First-principles data

Q: What does r2SCAN+rVV10 give for Au at an interstitial site (Au<sub>i</sub>) in galena (PbS) (#225)?
A: The Bader charge of the Au atom in charge state +1 is -0.03 e.